Simulation summary

Pt₂Eu₂O₇ (Fd3̄m)
functional: r²SCAN
bulk modulus: 195 GPa